crystal, space group, case, method, remark, "E(q = 0, Req of q = -1) − E(q = 0, Req of q = 0) [eV]", Huang–Rhys factor S for relaxation in charge state 0 from the geometry of charge state -1, effective vibrational energy ħΩ of the charge 0 state along the 0/-1 configuration coordinate [meV], "E(q = -1, Req of q = 0) − E(q = -1, Req of q = -1) [eV]", Huang–Rhys factor S for relaxation in charge state -1 from the geometry of charge state 0, effective vibrational energy ħΩ of the charge -1 state along the 0/-1 configuration coordinate [meV]
beta-Si3N4, P63/m, "titanium interstitial defect (Ti_i), total magnetization (μB): 2 for q = 0, 1 for q = -1, metastable minimum for q = -1", HISS, one charge is never the lowest (negative U); such values missed their lab check, 0.63, 11, 48, 0.56, 9.7, 44